DFT results

Q: What does HSE06 on r2SCAN geometries give for an O atom (bonded to 2 In and 1 Ga; 2.73 Å from the defect) at an O vacancy (charge +2; the missing O was bonded to 1 In and 2 Ga; nearest metals Ga at 1.6 Å, Ga at 2.1 Å, In at 2.3 Å, In at 3.3 Å and Zn at 3.6 Å) in a-InGaZnO4 cooled at a rate of 270 × 10¹² K/s (remark: such values missed their lab check; a learned potential made the glass; includes a lasting rearrangement of the glass)?
A: The ¹⁷O C_Q is 3.78 MHz.